| formula | space group | case | method | surface energy [J m⁻²] |
|---|---|---|---|---|
| In8 O19 Ra8 | Cm | (010)-oriented surface | DFT-r2SCAN | 1.79 |
| Bi1 Nd3 O6 | R-3 | (0001)-oriented surface | DFT-r2SCAN | 0.81 |
| Ba6 Ga4 O15 Y2 | P2/c | (013)-oriented surface | DFT-r2SCAN | 1.04 |
| B3 Mo5 | I4/mcm | (213)-oriented surface | DFT-r2SCAN | 3.01 |
| VFe4 | Fmmm | (011) surface | DFT-r2SCAN | 2.68 |
| L12 YPd3 | Pm-3m | (221) surface | DFT-r2SCAN | 1.64 |
| Ca2 Cl5 Cs3 I2 | I4/mmm | (001)-oriented surface | DFT-r2SCAN | 0.06 |
| As1 Cu1 Ge1 S1 | Pmn21 | (010)-oriented surface | r2SCAN+rVV10 | 0.57 |